[rigid-ion Morse (force field)] GeSiO4 (space group I-4), +2.25% isotropic strain within the (001) plane (remark: doubtful): strain energy = 6.138 meV atom⁻¹, avg. in-plane stress (+ = tension) = 2.287 GPa